compound	space group	case	measured	theory	calculated band gap E$_{g}$ [eV]
Si3Ge2Sn	I-4m2	-2.4% uniaxial strain along [001]	-	B3LYP	1.25
Al$_{6}$BP$_{7}$	R3m	-	-	PBEsol	1.01
ordered SnW$_{0.5}$Mo$_{0.5}$Se$_{4}$	P3m1	on the lattice of Sn2WMoS8	-	rVV10	0.00
CaZn$_{2}$As$_{2}$	P$\bar{3}$m1	-	-	PBEsol	0.45
LuHfNO2	I212121	-	-	WC	2.32
Ca$_{2}$PbSe$_{3}$	P$\bar{3}$m1	-	-	LDA	1.52
BaCN$_{2}$	R$\bar{3}$m	-	-	GW (G₀W₀@r²SCAN)	4.66
Cu2ScAlS4	I-42m	-	-	HSE06	2.69
KLiMgTe$_{2}$	I$\bar{4}$m2	-	-	HSE06	2.99
Rh$_{3}$AsP	I2$_{1}$2$_{1}$2$_{1}$	+1.6% biaxial strain in the (100) plane	-	PBEsol	0.00
Al$_{3}$P$_{2}$As	I$\bar{4}$m2	+1% biaxial strain in the (001) plane	-	LDA	1.33
InGa$_{2}$Zn	R$\bar{3}$m	-	-	HSE06	0.00
Ba$_{6}$ZrSe$_{2}$S$_{6}$	Fm$\bar{3}$m	-	-	HSE06	3.11
CoPt$_{2}$NiSi$_{2}$	R3m	-0.75% biaxial strain in the (0001) plane	-	HSE06	0.00
HfMoSn	I4/mmm	on the lattice of HfNbSn	-	r²SCAN+SOC	0.00
Zr$_{2}$Ir$_{3}$Cd$_{2}$	R$\bar{3}$m	+1.2% uniaxial strain along [1-100]	-	HSEsol	0.00
ordered CaAl$_{0.5}$Ga$_{1.5}$Te$_{4}$	Pm	-	-	GW (G₀W₀@r²SCAN)	1.48
TaPt	P4/nmm	+3% biaxial strain in the (100) plane	unstrained TaPt (phase not stated): band gap 0 eV (a metal, no gap)	HSE06	0.00
Sr$_{4}$SnTe$_{5}$	I4/mmm	-1.5% uniaxial strain along [001]	-	DD-RSH-CAM	1.23
ordered Mg$_{0.5}$Hg$_{0.5}$Te$_{0.25}$Se$_{0.75}$	Fmm2	-	-	HSE06	1.35
ZnAlAsS	R3m	+3% biaxial strain in the (10-10) plane	-	HSEsol	1.72
Mg3Y	I4/mmm	-	-	HSE06	0.00
Ti$_{4}$C$_{2}$SbAs	P$\bar{6}$m2	on the lattice of Sc4C2SbAs	-	HSE06	0.00
9R-BaRuO3	R-3m	+1.6% uniaxial strain along [0001], other dimensions held	-	HSE06	0.00
Cd$_{3}$Pd	I4/mmm	-	-	HSE06	0.00
Ga$_{2}$AlAs$_{3}$	P3m1	-	-	HSE06	1.48
ZrMg$_{5}$	P2/m	-	-	HSE06	0.00
BeZn$_{4}$SeTe$_{4}$	Imm2	-1.5% biaxial strain in the (001) plane	-	DD-r²SCANH+SOC	2.47
Cs$_{2}$LiAg$_{3}$F$_{6}$	C2	on the lattice of Cs2Na3LiF6	-	HISS	4.30
Bi$_{2}$O$_{2}$Se	I4/mmm	-	-	MS2	0.59
Ti3VC2N2	R-3m	-	-	HISS	0.00
Zr$_{2}$AuAg	P4/mmm	-	-	r2SCAN	0.00